DFT results

According to MS0, a (11-20)-oriented KTaO3 surface [R-3, rhombohedral] (10.9 Å thick) (remark: doubtful: it includes the strain energy of another functional's geometry) has an E_surf of 0.51 J m⁻².
According to r2SCAN, a (110)-oriented NbNi surface [P4/mmm, tetragonal] (3.8 Å thick) has an E_surf of 2.26 J m⁻².
At the r2SCAN+SOC level, the (110) surface of Sc5Ag4In [P4/mmm] (7.2 Å film) (remark: doubtful: it includes the strain energy of another functional's geometry) shows an E_surf of 1.23 J m⁻².
At the r2SCAN+SOC level, a (001)-oriented NaCl-type InSe surface (17.4 Å thick) shows an E_surf of 0.24 J m⁻².
At the PBEsol level, a (100)-oriented V5Ru2Fe surface [I4/mmm, tetragonal] (6.2 Å thick) shows an E_surf of 3.08 J m⁻².
According to PBEsol, a (100)-oriented Ga4AlN3P2 surface [C2, monoclinic] (7.7 Å thick) (remark: doubtful: the cells may differ in a second way, such as a distortion that only some of them made, so their differences needn't come from the stated change) has an E_surf of 1.73 J m⁻².
At the HSE06 level, a (100)-oriented CaAu2GaAl surface [I-4m2, tetragonal] (4.1 Å thick) (remark: doubtful: it includes the strain energy of another functional's geometry) shows an E_surf of 1.05 J m⁻².
According to PBEsol, a (010)-oriented FeNb2O6 surface [C2/m, monoclinic] (3.7 Å thick) has an E_surf of 0.63 J m⁻².
According to HSE12, a (11-20)-oriented CsLiTlBi surface [R3m, rhombohedral] (7.3 Å thick) (remark: doubtful: it includes the strain energy of another functional's geometry) has an E_surf of 0.28 J m⁻².
According to PET-OMat-S (machine-learned potential), a (110)-oriented CdHgS2 surface [I-42d, tetragonal] (6.2 Å thick) has an E_surf of 0.28 J m⁻².
At the r2SCAN level, a (100)-oriented Sn2Te5 surface [C2/m, monoclinic] (5.8 Å thick) shows an E_surf of 0.09 J m⁻².
At the PBEsol level, a (110)-oriented CuGaGe surface [F-43m, cubic] (10.2 Å thick) shows an E_surf of 0.95 J m⁻².
According to r2SCAN+SOC, a (10-11)-oriented Mg4Au2Sn surface [R-3m, rhombohedral] (11.9 Å thick) has an E_surf of 0.84 J m⁻².
According to LDA+U, a (10-11)-oriented MgMn2F6 surface [R-3, rhombohedral] (9.2 Å thick) (remark: doubtful: it includes the strain energy of another functional's geometry) has an E_surf of 0.59 J m⁻².
According to PET-OMat-S (machine-learned potential), a (001)-oriented Sr4O3F2 surface [C2/m, monoclinic] (15.3 Å thick) has an E_surf of 0.31 J m⁻².
According to AM05, a (10-10)-oriented BaLa3 surface [R-3m, rhombohedral] (10.8 Å thick) has an E_surf of 0.83 J m⁻².